Calculated properties

LAK run on Nb2PbBaN2O4 (I4mm, No. 107) (remark: doubtful: it includes the strain energy of another functional's geometry) finished: energy relative to the composition-weighted average of PbNbNO2 and BaNbNO2 in their I4cm forms = -4.602 meV per atom